Computed values

crystal & case & functional & remark & result \\
\hline
F/Ge(100)-(2×1) with F-Ge-Ge-F dimers & etch step (*Ge)2(*GeF)GeF + NH3(g) → (*Ge)2(*GeF)Ge(NH2) + HF(g) (NH3 replacing F), computational cell spanning 1.28 nm² in the surface plane & r2SCAN+rVV10 & - & change in the cell's outward dipole (after the step, with any gaseous product gone, from the surface before the step) 0.39 e Å \\
Si(110):H (1 H per top Si) & etch step (*Si)(*SiH)Si(OH)2 + H2O(g) + H2O(g) → (*SiH)Si(OH)3 + *SiH + H2O(g) (H2O breaking the Si-Si back bond, with a second H2O as the proton's relay; once the site has reacted with 1 H2O), computational cell spanning 1.25 nm² in the surface plane & r2SCAN+rVV10 & the relay never takes the proton; the saddle covers only a later part of the step & change in the cell's outward dipole (at the transition state, from the surface before the step) 0.10 e Å \\